At the r2SCAN-L level, Pd3Zn in Pm-3m (-1.5% biaxial strain in the (001) plane) shows a computed bandgap energy of 0.00 eV.

At the HSE06 level, RhScTi in P4/nmm (in the unit cell of ScTiCu) shows a computed bandgap energy of 0.00 eV.

At the r2SCAN+SOC level, B3GaInP5 in Cm (in the unit cell of InGaB3As5) shows a computed bandgap energy of 0.80 eV.

At the rVV10 level, FSSb in Pnma shows a computed bandgap energy of 1.49 eV.